Relaxed structures from a DFT study of S on C's site next to interstitial N in SiC (P63mc); 4H polytype

They can include metastable forms, forms that only their symmetry keeps from distorting, and reference structures, such as a clean host or a free molecule. Many lattices were held, and may come from another functional. Learned potentials proposed many of the starting structures, and made any amorphous part.

A supercell with the defect (47 C, 1 N, 1 S and 48 Si atoms, charge -1), relaxed in r2SCAN:
97
Lattice="9.2337 5.3311 0 -9.2337 5.3311 0 0 5.3311 10.0772" pbc="T T T"
Si 1.518 2.65 0.006
Si -6.167 5.307 0.005
Si 3.086 5.307 0.005
Si 4.637 7.981 0.006
Si -1.54 2.986 0.074
Si -1.54 8.163 0.06
Si 6.1 5.133 0.161
Si 0.053 10.463 0.161
N -1.541 9.89 0.619
C -1.539 2.666 1.904
C 1.547 2.674 1.891
C -6.13 5.322 1.894
C -3.086 5.32 1.886
C 0.007 5.32 1.887
C 3.051 5.32 1.893
C -4.628 7.99 1.894
C 1.55 7.99 1.895
C 4.607 8.006 1.891
C 5.988 5.373 2.045
C -1.54 7.883 1.981
C 0.165 10.701 2.045
Si -1.539 9.791 2.39
Si 0.04 1.781 2.545
Si -4.614 4.439 2.505
Si 1.535 4.438 2.505
Si -1.539 4.463 2.527
Si -6.152 7.093 2.519
Si -3.082 7.092 2.528
Si 0.005 7.092 2.529
Si 3.076 7.093 2.518
Si 6.116 7.112 2.546
Si 4.555 4.431 2.584
Si 1.603 9.761 2.585
C 1.549 4.432 4.397
C -1.539 4.452 4.407
C -6.156 7.091 4.414
C -3.094 7.109 4.417
C 0.017 7.109 4.417
C 3.079 7.091 4.413
C 6.157 7.128 4.429
C -1.538 9.81 4.369
C 4.607 9.763 4.397
C -0.001 12.459 4.429
C -4.639 9.752 4.465
C 1.562 9.752 4.466
Si -1.539 8.056 4.944
Si -3.103 5.325 4.994
Si 0.024 5.325 4.995
Si -7.686 7.991 5.03
Si 4.607 7.991 5.029
Si 7.694 8.006 5.047
Si -3.07 10.666 5.021
Si -0.008 10.666 5.022
Si 3.071 5.323 5.055
Si -4.625 7.983 5.058
Si 1.547 7.983 5.059
Si 3.085 10.654 5.056
C -1.541 8.066 6.819
C 0.014 5.318 6.874
C -4.613 7.989 6.946
C 1.53 7.988 6.947
C 4.592 7.992 6.896
C -6.173 10.659 6.94
C -3.083 10.683 6.92
C 0.001 10.684 6.921
C 3.091 10.66 6.94
C 6.138 10.65 6.873
C -1.541 13.34 6.926
C 1.56 13.323 6.897
Si -1.542 6.263 7.188
Si -3.081 8.915 7.534
Si -0.002 8.915 7.534
Si 6.128 8.867 7.539
Si 0.023 14.197 7.541
Si 1.524 6.213 7.585
Si -6.154 8.88 7.566
Si 3.071 8.88 7.565
Si 4.626 11.545 7.585
Si -4.632 11.555 7.554
Si -1.542 11.572 7.579
Si 1.548 11.556 7.554
S -1.541 6.433 9.261
C 6.014 8.786 9.372
C -3.102 8.958 9.444
C 0.022 8.96 9.444
C -4.66 11.535 9.449
C 1.576 11.538 9.45
C 0.14 14.117 9.374
C 1.506 6.191 9.479
C -6.125 8.868 9.456
C 3.043 8.868 9.455
C 4.645 11.523 9.478
C -1.542 11.596 9.462
Si 4.557 7.958 10.066
Si -3.089 10.733 10.07
Si 0.009 10.735 10.07
Si 1.596 13.29 10.066

A supercell with the defect (47 C, 1 N, 1 S and 48 Si atoms, charge -1), relaxed in HSE06:
97
Lattice="9.2337 5.3311 0 -9.2337 5.3311 0 0 5.3311 10.0772" pbc="T T T"
Si 1.517 2.649 0.006
Si -6.169 5.307 0.005
Si 3.088 5.307 0.005
Si 4.638 7.98 0.006
Si -1.54 2.991 0.074
Si -1.54 8.164 0.059
Si 6.099 5.131 0.162
Si 0.054 10.461 0.162
N -1.541 9.894 0.614
C -1.539 2.667 1.904
C 1.547 2.674 1.892
C -6.13 5.321 1.895
C -3.086 5.319 1.887
C 0.006 5.32 1.887
C 3.052 5.32 1.894
C -4.629 7.989 1.895
C 1.551 7.989 1.896
C 4.607 8.005 1.891
C 5.989 5.371 2.045
C -1.54 7.886 1.98
C 0.164 10.699 2.045
Si -1.539 9.792 2.386
Si 0.039 1.781 2.545
Si -4.614 4.439 2.505
Si 1.535 4.438 2.505
Si -1.539 4.463 2.528
Si -6.153 7.093 2.519
Si -3.083 7.092 2.528
Si 0.006 7.093 2.529
Si 3.076 7.092 2.519
Si 6.117 7.113 2.545
Si 4.554 4.43 2.585
Si 1.603 9.76 2.586
C 1.549 4.432 4.397
C -1.539 4.451 4.408
C -6.156 7.091 4.415
C -3.094 7.108 4.417
C 0.017 7.108 4.418
C 3.079 7.091 4.414
C 6.157 7.128 4.429
C -1.538 9.811 4.366
C 4.607 9.763 4.397
C -0.001 12.459 4.429
C -4.639 9.751 4.466
C 1.562 9.752 4.468
Si -1.539 8.057 4.941
Si -3.103 5.325 4.993
Si 0.024 5.325 4.994
Si -7.686 7.991 5.029
Si 4.607 7.991 5.029
Si 7.694 8.005 5.047
Si -3.07 10.665 5.019
Si -0.008 10.666 5.02
Si 3.07 5.323 5.056
Si -4.625 7.982 5.059
Si 1.547 7.982 5.059
Si 3.085 10.654 5.056
C -1.541 8.067 6.818
C 0.014 5.318 6.874
C -4.612 7.988 6.948
C 1.53 7.988 6.948
C 4.592 7.992 6.897
C -6.173 10.659 6.941
C -3.083 10.684 6.92
C 0.001 10.684 6.92
C 3.091 10.66 6.941
C 6.138 10.65 6.873
C -1.541 13.341 6.926
C 1.56 13.324 6.898
Si -1.542 6.264 7.184
Si -3.081 8.915 7.534
Si -0.002 8.915 7.534
Si 6.128 8.867 7.539
Si 0.023 14.197 7.541
Si 1.523 6.212 7.586
Si -6.154 8.88 7.566
Si 3.071 8.88 7.566
Si 4.627 11.544 7.585
Si -4.632 11.556 7.554
Si -1.542 11.572 7.579
Si 1.548 11.556 7.555
S -1.541 6.437 9.259
C 6.014 8.785 9.374
C -3.103 8.96 9.444
C 0.023 8.962 9.444
C -4.661 11.535 9.449
C 1.577 11.537 9.45
C 0.14 14.116 9.375
C 1.504 6.19 9.48
C -6.125 8.868 9.456
C 3.043 8.868 9.456
C 4.647 11.522 9.479
C -1.542 11.598 9.463
Si 4.556 7.957 10.067
Si -3.089 10.735 10.069
Si 0.009 10.736 10.07
Si 1.597 13.29 10.067

A supercell with the defect (47 C, 1 N, 1 S and 48 Si atoms, charge -1), relaxed in PBEsol:
97
Lattice="9.2337 5.3311 0 -9.2337 5.3311 0 0 5.3311 10.0772" pbc="T T T"
Si 1.517 2.65 0.005
Si -6.169 5.306 0.006
Si 3.088 5.305 0.005
Si 4.638 7.981 0.005
Si -1.54 2.989 0.075
Si -1.539 8.159 0.057
Si 6.089 5.14 0.16
Si 0.063 10.469 0.161
N -1.541 9.904 0.621
C -1.539 2.663 1.906
C 1.547 2.673 1.89
C -6.13 5.32 1.894
C -3.086 5.318 1.885
C 0.006 5.319 1.886
C 3.052 5.319 1.892
C -4.63 7.988 1.895
C 1.552 7.988 1.897
C 4.607 8.004 1.89
C -1.54 7.888 1.98
C 5.986 5.37 2.05
C 0.167 10.697 2.051
Si -1.539 9.795 2.399
Si 0.039 1.781 2.546
Si -4.614 4.438 2.504
Si 1.535 4.437 2.504
Si -1.538 4.462 2.526
Si -6.155 7.091 2.519
Si -3.084 7.091 2.528
Si 0.007 7.092 2.529
Si 3.079 7.09 2.519
Si 6.117 7.113 2.547
Si 4.55 4.426 2.587
Si 1.608 9.755 2.59
C 1.551 4.431 4.395
C -1.539 4.451 4.407
C -6.156 7.089 4.414
C -3.094 7.109 4.417
C 0.018 7.108 4.418
C 3.08 7.089 4.413
C 6.158 7.129 4.43
C -1.538 9.814 4.364
C 4.606 9.762 4.394
C -0.001 12.46 4.43
C -4.639 9.749 4.469
C 1.563 9.75 4.471
Si -1.538 8.057 4.938
Si -3.103 5.324 4.991
Si 0.025 5.324 4.992
Si -7.685 7.991 5.029
Si 4.606 7.992 5.028
Si 7.695 8.006 5.048
Si -3.071 10.666 5.02
Si -0.006 10.667 5.021
Si 3.07 5.322 5.057
Si -4.626 7.981 5.06
Si 1.549 7.98 5.061
Si 3.086 10.653 5.057
C -1.541 8.073 6.814
C 0.016 5.316 6.872
C -4.613 7.988 6.949
C 1.53 7.987 6.95
C 4.591 7.993 6.896
C 6.135 10.648 6.871
C -6.174 10.66 6.942
C -3.083 10.685 6.919
C 0.001 10.685 6.92
C 3.091 10.66 6.942
C -1.541 13.341 6.927
C 1.56 13.324 6.897
Si -1.542 6.266 7.171
Si -3.08 8.915 7.533
Si -0.003 8.915 7.533
Si 6.128 8.868 7.538
Si 0.022 14.198 7.54
Si 1.522 6.213 7.586
Si -6.155 8.88 7.567
Si 3.071 8.881 7.566
Si 4.627 11.545 7.585
Si -4.632 11.557 7.554
Si -1.542 11.573 7.579
Si 1.548 11.558 7.555
S -1.542 6.432 9.251
C 6.017 8.785 9.375
C -3.105 8.959 9.441
C 0.025 8.962 9.442
C -4.662 11.534 9.449
C 1.577 11.537 9.45
C 0.138 14.116 9.376
C 1.504 6.192 9.48
C -6.125 8.868 9.456
C 3.044 8.868 9.455
C 4.646 11.523 9.478
C -1.542 11.602 9.464
Si 4.556 7.957 10.07
Si -3.089 10.734 10.069
Si 0.009 10.736 10.069
Si 1.598 13.289 10.07

A supercell with the defect (47 C, 1 N, 1 S and 48 Si atoms, charge -1), relaxed in RPBE:
97
Lattice="9.2337 5.3311 0 -9.2337 5.3311 0 0 5.3311 10.0772" pbc="T T T"
Si 1.517 2.65 0.005
Si -6.169 5.306 0.006
Si 3.088 5.305 0.005
Si 4.638 7.981 0.005
Si -1.54 2.992 0.075
Si -1.539 8.155 0.056
Si 6.089 5.138 0.159
Si 0.064 10.468 0.16
N -1.541 9.898 0.618
C -1.539 2.663 1.906
C 1.547 2.674 1.89
C -6.13 5.321 1.894
C -3.086 5.318 1.885
C 0.007 5.319 1.886
C 3.052 5.319 1.892
C -4.629 7.989 1.895
C 1.551 7.988 1.897
C 4.607 8.005 1.89
C -1.54 7.885 1.981
C 5.988 5.372 2.05
C 0.165 10.699 2.05
Si -1.539 9.793 2.399
Si 0.039 1.782 2.547
Si -4.614 4.439 2.505
Si 1.535 4.438 2.504
Si -1.538 4.462 2.527
Si -6.154 7.092 2.519
Si -3.084 7.091 2.529
Si 0.007 7.091 2.529
Si 3.078 7.091 2.519
Si 6.117 7.114 2.547
Si 4.551 4.427 2.587
Si 1.607 9.757 2.589
C 1.55 4.431 4.395
C -1.539 4.452 4.407
C -6.156 7.09 4.413
C -3.095 7.109 4.417
C 0.018 7.108 4.418
C 3.079 7.089 4.413
C 6.158 7.129 4.43
C -1.538 9.813 4.365
C 4.606 9.762 4.395
C -0.001 12.46 4.43
C -4.639 9.75 4.468
C 1.563 9.751 4.47
Si -1.539 8.056 4.938
Si -3.103 5.325 4.992
Si 0.024 5.325 4.993
Si -7.685 7.991 5.028
Si 4.606 7.991 5.028
Si 7.695 8.007 5.048
Si -3.071 10.666 5.02
Si -0.007 10.667 5.021
Si 3.07 5.322 5.056
Si -4.626 7.981 5.06
Si 1.549 7.981 5.061
Si 3.086 10.653 5.057
C -1.541 8.073 6.815
C 0.016 5.316 6.874
C -4.613 7.988 6.949
C 1.53 7.987 6.95
C 4.591 7.993 6.896
C 6.135 10.648 6.873
C -6.174 10.66 6.942
C -3.083 10.685 6.92
C 0.001 10.685 6.92
C 3.091 10.66 6.942
C -1.541 13.341 6.927
C 1.56 13.324 6.897
Si -1.542 6.265 7.174
Si -3.08 8.915 7.534
Si -0.003 8.915 7.533
Si 6.127 8.867 7.537
Si 0.023 14.198 7.54
Si 1.523 6.213 7.586
Si -6.154 8.88 7.567
Si 3.071 8.88 7.566
Si 4.627 11.545 7.585
Si -4.632 11.557 7.554
Si -1.542 11.573 7.579
Si 1.548 11.558 7.555
S -1.542 6.435 9.254
C 6.015 8.783 9.372
C -3.105 8.96 9.441
C 0.025 8.962 9.442
C -4.662 11.534 9.449
C 1.578 11.537 9.45
C 0.139 14.115 9.374
C 1.504 6.192 9.479
C -6.125 8.868 9.456
C 3.043 8.868 9.455
C 4.646 11.524 9.478
C -1.542 11.602 9.464
Si 4.555 7.957 10.069
Si -3.09 10.734 10.069
Si 0.009 10.736 10.069
Si 1.598 13.289 10.069
